Calculated properties

GW (G0W0 from r²SCAN) gives a (11-20) slab of BaBiK in P6<sub>3</sub>/mmc (d<sub>slab</sub> = 12.1 Å) a theoretical smallest direct gap of 0.620 eV.

DFT (LDA) gives MgSc4PdCu2 in R-3m (remark: doubtful: it includes the strain energy of another functional's geometry) a formation energy of -0.32 eV per atom.